optB88-vdW//rev-vdW-DF2 run on CCHCHCCO* on Rh(211) (remark: the same calculation in rev-vdW-DF2 missed its lab check) finished: formation energy (against CH4(g), H2O(g) and H2(g)) = 5.36 eV
ωB97X-D3(BJ) run on gaseous XeF3, name: xenon trifluoride finished: zero-point energy = 0.117 eV
PBEsol on r²SCAN geometries run on amorphous ZrO2 sandwiched between TiN(001) electrodes, model's 5 Zr atoms bonded to six O and one N in the amorphous ZrO2 in a stack (remark: atoms' shifts narrowly missed their lab check; one small model of the interface; the stack has a lower, rebuilt form; the shift's zero is unsure by a few tenths of an eV) finished: mean initial-state Zr 3d binding-energy shift (relative to the mean line 3 to 5.5 Å from the metal in the amorphous ZrO2) = -0.01 eV, lowest initial-state Zr 3d binding-energy shift (relative to the mean line 3 to 5.5 Å from the metal in the amorphous ZrO2) = -0.63 eV, highest initial-state Zr 3d binding-energy shift (relative to the mean line 3 to 5.5 Å from the metal in the amorphous ZrO2) = 0.41 eV
r2SCAN run on zinc(II) selenide (F-43m, No. 216), intrinsic stacking fault (ISF) on (111), 2% biaxial tensile strain in the plane finished: expansion normal to the fault = 0.03 Å, step in an electron's potential energy across the fault (going towards the cation face) = 0.032 eV
r²SCAN+rVV10 run on w-ZnO(10-10) (wurtzite) following HF adsorption on the clean surface to θ = 1.5 nm⁻², cell area 1.34 nm² (remark: from a provisional projection) finished: mean ICOHP of the intact back bonds to Zn before the modification (surface O bonded to 1 H of the added atoms) = -2.56 eV, mean ICOHP of the intact back bonds to Zn after the modification (surface O bonded to 1 H of the added atoms) = -1.81 eV
r²SCAN+rVV10 run on wurtzite ZnO with Cd on 4.17% of the cation sites, stress-free, one quasi-random Zn46Cd2O48 cell finished: density = 5.835 g/cm³, effective polar phonon frequency (perpendicular to c) = 402 cm-1, effective polar phonon frequency (along c) = 380 cm-1
transition-state theory on ωB97M-V//r²SCAN+rVV10 run on amorphous HfO2 film surface with an areal OH density of 6.7/nm², reaction APTES → C9H22NO3Si* + H* (by N-H scission; APTES = (3-aminopropyl)triethoxysilane), 1.19 nm² periodic slab, gas held at 10 Pa (remark: r2SCAN+rVV10 missed its lab check on sticking probabilities; a by-product's leaving isn't counted; a higher saddle may lie on the way; an unconfirmed saddle; one patch of a glass that a learned potential made; the product can fall back, so it assumes a further step that takes 1 s; with estimated vibrations) finished: log10 of the net rate per site in s⁻¹, ignoring competing reactions (150 °C) = -11.6, log10 of the net rate per site in s⁻¹, ignoring competing reactions (250 °C) = -9.4, log10 of the net rate per site in s⁻¹, ignoring competing reactions (350 °C) = -8.5, log10 of the net rate per site in s⁻¹, ignoring competing reactions (450 °C) = -9.6
transition-state theory on rev-vdW-DF2//r²SCAN+rVV10 run on OH- and NH-terminated β-Si3N4(0001) (6.0 OH/nm², 6.0 NH/nm²), reaction O-H* + HfCl4 → O-HfCl3* + HCl at a full inhibitor layer of bis(dimethylamino)dimethylsilane (bound by SiMe2(NMe2)2 + H* → SiC4H12N* + C2H7N; 2.0 per nm²), less one molecule per cell,, 1.50 nm² periodic slab, gas held at 10 Pa (remark: not checked against measurements; from a constrained structure, not a true saddle; the slab has a lower form; with estimated vibrations) finished: log10 of the net rate per site in s⁻¹, ignoring competing reactions (150 °C) = -3.8, log10 of the net rate per site in s⁻¹, ignoring competing reactions (250 °C) = -1.0, log10 of the net rate per site in s⁻¹, ignoring competing reactions (350 °C) = -0.9
r²SCAN+rVV10 run on zinc blende Al0.67Sc0.33N with Gd on 12.5% of the cation sites, stress-free, one quasi-random Al26Sc16Gd6N48 cell (remark: not checked against measurements) finished: lattice constant a = 4.644 Å
r²SCAN with semicore states run on amorphous Ga-Zn-O with Ga:Zn = 5:1, O atom (bonded to 3 Ga at 1.86 to 1.91 Å), sample 2, generated by quenching, no defect introduced (remark: such values missed their lab check; a learned potential made the glass) finished: quadrupole coupling C_Q of ¹⁷O = 5.75 MHz
B2GP-PLYP-D3(BJ)//ωB97X-D3(BJ) run on gaseous WBr2, name: tungsten dibromide finished: electronic energy of the triplet relative to the quintet = 0.26 eV
r²SCAN+rVV10 on rev-vdW-DF2 geometries run on clean Ru(0001), ordered monolayer of the phosphonic acid C8H19O3P (R-PO(OH)2 → RPO3* + H2, R = octyl), 3.97 molecules/nm², 1 per cell (remark: this kind of calculation missed its lab check; such changes were mostly too negative) finished: change in work function on coating = -1.07 eV
HSE06 run on P21/c monoclinic Hf0.5Zr0.5O2 with 12.5% Al and 6.25% Ti cation-site substitution and 3.12% compensating O-site vacancies, zero external stress, random alloy modelled by one Hf13Zr13Al4Ti2O62 SQS (remark: not checked against measurements) finished: mean optical permittivity = 4.28
RPBE on r²SCAN+rVV10 geometries run on one tin atom on free-standing monolayer 1H-MoSe2 with a vacancy of one molybdenum and all its six selenium neighbours (remark: the same calculation in r2SCAN+rVV10 missed its lab check; the empty opening is metastable) finished: binding energy (at its deepest site, against the free atom, positive if bound) = 6.08 eV, energy relative to an adatom on the pristine sheet (at its deepest site) = -5.49 eV
optB88-vdW//r²SCAN+rVV10 run on amorphous MoO3 slab with a surface OH density of 4.1 per nm², modeling the native oxide on molybdenum, reaction MoCp2H2 → MoH(C5H5)2* + H* (MoCp2H2 = bis(cyclopentadienyl)dihydridomolybdenum), supercell area of 1.46 nm² (remark: not checked against measurements; one patch of a glass that a learned potential made) finished: reaction energy (from the separated reactants to the adsorbed products) = -1.03 eV
HISS run on O vacancy in amorphous Ga–Zn–O with a cation ratio Ga:Zn of 2:1, averaged over sites (remark: a learned potential made the glass; not checked against measurements; in r2SCAN it would probably ionise first at most sites; a larger cell would probably lower r2SCAN's barrier at some sites) finished: lowest single-hop barrier (charge 0, the vacancy moves) = 2.19 eV
CCSD(T)//ωB97X-D3(BJ) run on gas-phase dissociative electron attachment e⁻ + BH2(OtBu) → BH2⁻ + OtBu (remark: not checked against measurements; a ground state's spin is unsure) finished: thermochemical threshold energy at 0 K = 5.80 eV
CCSD(T)//PBE0-D3(BJ) run on gas-phase reaction InH2Ph → InH + C6H6 (remark: not checked against measurements) finished: reaction enthalpy at 298 K = -20.6 kJ/mol
r2SCAN run on Sn2Sc (I4_1/amd, No. 141), r2SCAN-optimized geometry finished: ballistic conductance per area (across the (001) plane) = 0.286 ×10¹⁵ S/m², ballistic conductance per area (across the (100) plane) = 0.525 ×10¹⁵ S/m², ballistic conductance per area (across the (110) plane) = 0.505 ×10¹⁵ S/m², ballistic conductance per area (across the (101) plane) = 0.522 ×10¹⁵ S/m², ballistic conductance per area (across the (111) plane) = 0.504 ×10¹⁵ S/m²
PBEsol ΔSCF on r²SCAN+rVV10 geometries run on clean W(110), C atom (bonded to 3 H and C; one of 2 alike) of intact adsorbed 3-hexyne, adsorption density 0.88 nm⁻² (remark: its lab check passed, but had no case like this) finished: core-level C 1s binding energy (from the Fermi level, calibrated to one measured line) = 284.77 eV
optB88-vdW//rev-vdW-DF2 run on SiClN(C(CH3)(NCH(CH3)2))(CH(CH3)2) adsorbed on Ni-terminated δ-Ni2Si(100) (axes b < a < c) (remark: the same calculation in rev-vdW-DF2 missed its lab check) finished: formation energy (against CH4(g), NH3(g), SiH4(g), HCl(g) and H2(g)) = 2.96 eV
binary-encounter-Bethe (BEB) theory on Hartree-Fock orbitals with an ωB97M-V threshold run on gaseous Cr(CO)3, name: tricarbonylchromium (remark: not checked against measurements; Hartree-Fock's electronic state may differ from DFT's; a ground state's spin is unsure) finished: total electron-impact ionization cross section at 8 eV = 0.286 Å², total electron-impact ionization cross section at 10 eV = 0.761 Å², total electron-impact ionization cross section at 12 eV = 1.16 Å², total electron-impact ionization cross section at 15 eV = 1.78 Å², total electron-impact ionization cross section at 20 eV = 3.32 Å², total electron-impact ionization cross section at 30 eV = 6.66 Å²
r²SCAN+rVV10 run on AgTaO3 perovskite, R-3c, cell relaxed at zero pressure (remark: not checked against measurements) finished: effective coordination number of Ta = 6, largest displacement of Ta from its ideal site = 0.00 Å, largest displacement of O from its ideal site = 0.34 Å
harmonic transition-state theory on optB88-vdW//rev-vdW-DF2 run on the reaction AlCpCl2* → AlCl2* + (Cp)* on Al-terminated Al3Ta(110) (remark: the same calculation in rev-vdW-DF2 missed its lab check on barriers; the saddle has no imaginary mode on a rigid slab) finished: log10 of the forward rate constant in s⁻¹ (200 °C) = 6.6, log10 of the forward rate constant in s⁻¹ (300 °C) = 7.7, log10 of the forward rate constant in s⁻¹ (400 °C) = 8.5, log10 of the backward rate constant in s⁻¹ (300 °C, per site at unit coverages) = 10.6, log10 of the reaction probability per collision from the gas (300 °C) = 0.0
PBE0-D3(BJ) run on gas-phase reaction SnH3I → SnH2I + H finished: Sn-H distance to the leaving ligand in the reactant = 1.703 Å, total Wiberg-Mayer bond order to the leaving ligand = 0.93, relaxed force constant of the bond that breaks = 224 N/m, Bader charge on the leaving ligand in the reactant = -0.32 e, electronic dissociation energy to unrelaxed fragments = 309 kJ/mol
r²SCAN-D4//ωB97X-D3(BJ) run on reactant complex of the gas-phase reaction Hf(CH3O)3Cp + HOSiH2OSiH2OH → Hf(OSiH2OSiH2OH)(CH3O)3 + CpH, singlet; path: direct proton transfer from the second OH; second reactant: a molecular model of a pair of neighbouring silanols; surface modeled: silica (remark: not checked against measurements) finished: enthalpy at 298 K relative to the separated reactants = -70.0 kJ/mol
r²SCAN-D4/SMD//B3LYP-D4 run on the aqueous reaction H2O + Ge(OH)3(OGeH3) → GeH3(OH) + Ge(OH)4, undissociated molecules at 1 mol/L in pure water, no explicit solvent (remark: checked against only a few measurements) finished: Gibbs energy of reaction at 25 °C = -2.5 kJ/mol
RPBE + defect scattering theory run on Al3Ru2 (I4/mmm, No. 139), tungsten dopant on a ruthenium site (W(Ru)) (remark: not checked against measurements) finished: residual resistivity in the dilute limit (averaged over directions) = 36.5 μΩ cm per at.%
scalar-relativistic r²SCAN run on Al–Cs pair (neutral atoms, isolated), most stable electronic state found within the spin-unrestricted approach finished: net number of unpaired spins (0.25 Å apart) = 2, net number of unpaired spins (0.3 Å apart) = 2, net number of unpaired spins (0.35 Å apart) = 2, net number of unpaired spins (0.4 Å apart) = 2, net number of unpaired spins (0.45 Å apart) = 2, net number of unpaired spins (0.5 Å apart) = 4
r2SCAN run on diniobium nitride (P-31m, No. 162), vacancy-assisted ruthenium migration, Nb-substitutional, in a pair with V_Nb, rich limits at Δμi = 0 or zero vacancy formation energy, whichever is reached first, without other compounds (remark: this method missed its lab check; a structure wasn't relaxed in its final electronic state; diffusion in real samples may be far faster) finished: activation energy of diffusion with equilibrium vacancies (Nb-rich) = 5.30 eV, activation energy of diffusion with equilibrium vacancies (N-rich) = 3.72 eV
HSE06 on r²SCAN+rVV10 geometries run on gallium-doped wurtzite Al0.67Sc0.33N (50% of cation sites), stress-free, single Ga24Sc16Al8N48 special quasirandom structure, collective polarization reversal through the hexagonal-BN-like intermediate finished: calculated band gap (at the transition state) = 3.04 eV
PW6B95-D3(BJ)//ωB97X-D3(BJ) run on the gas-phase protolysis IrF6 + HN(CH3)2 → Ir(N(CH3)2)F5 + HF (remark: the same calculation in ωB97M-V missed its lab check on activation energies; strong spin-orbit coupling is left out) finished: activation enthalpy at 298 K (from separated reactants, quartet path) = 15.7 kJ/mol